{"compound": "ordered Ba0.5Sr0.5La2CdO5", "space_group": "#97", "system": "at the lattice parameters of BaSrLa4Zn2O10", "method": "r2SCAN", "remark": "without LO-TO splitting", "highest zone-center phonon frequency [cm⁻¹]": 691}